Compound & Space group & Functional & Result \\
\hline
CsRbNa2H4 & P4mm & r2SCAN & volume 21.6 Å³/atom \\
CsSnI$_{3}$ & C2/m, monoclinic & HSE06 & theoretical bandgap energy 2.96 eV \\
K$_{3}$GaF$_{6}$ & Fm$\bar{3}$m, cubic & PBE & ΔE$_{f}$ -2.78 eV atom⁻¹ \\
KTlCl$_{2}$ & Fd$\bar{3}$m, cubic & r²SCAN+rVV10 & ρ$_{calc}$ 4.17 g/cm3; formation energy with respect to competing phases 21 meV atom⁻¹; cohesive energy of the solid 3.21 eV atom⁻¹ \\